formula, case, method, remark, harmonic vibrational frequency of the O-H stretch [cm-1], d(O–H) [Å], Bader charge of H [e]
amorphous tin zinc oxide (Sn:Zn = 1:1 in atomic ratio) with interstitial hydrogen, "+1 charge state, OH with O bonded to Sn (2.03 Å) and Zn×2 (2.07/2.19 Å), d(H···O) = 1.58 Å to the next O", r2SCAN meta-GGA, a learned potential made the glass; this method's wavenumbers just missed their lab check, 2735, 1.018, 0.63
amorphous indium silicon oxide (In:Si = 5:1 in atomic ratio) with interstitial hydrogen, "-1 charge, hydroxyl H on an O linked to In at 2.16, 2.24, 2.41 Å, next O at 1.75 Å from H", r2SCAN meta-GGA, a learned potential made the glass; this method's wavenumbers just missed their lab check, 3218, 0.989, 0.60
hydrogen interstitial (H_i) in a-Al-Sn-Zn-O with Al:Sn:Zn = 1:2:4, "q = +1, hydroxyl site: O coordinated by Zn (2.01 Å), Zn (2.07 Å), Sn (2.21 Å), next O 1.61 Å away from H", r2SCAN meta-GGA, a learned potential made the glass; this method's wavenumbers just missed their lab check, 2892, 1.007, 0.61
interstitial H in amorphous In-Sn-Zn oxide (In:Sn:Zn = 3:1:2), "charge +1, as a hydroxyl whose O is bonded to Zn at 2.08 Å, Zn at 2.09 Å, In at 2.17 Å, with the next O 1.67 Å from H", r2SCAN meta-GGA, a learned potential made the glass; this method's wavenumbers just missed their lab check, 2859, 1.010, 0.62
interstitial H in amorphous In-Ga-Mg oxide (In:Ga:Mg = 1:1:1), "charge -1, as a hydroxyl whose O is bonded to Ga at 2.05 Å, Mg at 2.11 Å, Mg at 2.17 Å, In at 2.64 Å, with the next O 1.71 Å from H", r2SCAN meta-GGA, a learned potential made the glass; this method's wavenumbers just missed their lab check, 3091, 0.997, 0.62
amorphous indium lanthanum oxide (In:La = 5:1 in atomic ratio) with interstitial hydrogen, "+1 charge, hydroxyl H on an O linked to In at 2.21, 2.30, 2.42 Å, next O at 2.23 Å from H", r2SCAN meta-GGA, a learned potential made the glass; this method's wavenumbers just missed their lab check, 3610, 0.974, 0.57
hydrogen interstitial (H_i) in a-In-Sn-Zn-O with In:Sn:Zn = 4:1:1, "+1 charge state, OH with O bonded to Zn (2.04 Å) and In×2 (2.21/2.30 Å), d(H···O) = 1.58 Å to the next O", r2SCAN meta-GGA, a learned potential made the glass; this method's wavenumbers just missed their lab check, 2736, 1.016, 0.62
interstitial H in amorphous In2O3 (in cells of 150 atoms), "charge +1, as a hydroxyl whose O is bonded to In at 2.15 Å, In at 2.21 Å, with the next O 2.17 Å from H", r2SCAN meta-GGA, a learned potential made the glass; this method's wavenumbers just missed their lab check, 3695, 0.968, 0.58
amorphous indium tin oxide (In:Sn = 5:1 in atomic ratio) with interstitial hydrogen, "+1 charge, hydroxyl H on an O linked to In at 2.21, 2.32, 2.57 Å, next O at 2.0 Å from H", r2SCAN meta-GGA, a learned potential made the glass; this method's wavenumbers just missed their lab check, 3534, 0.978, 0.61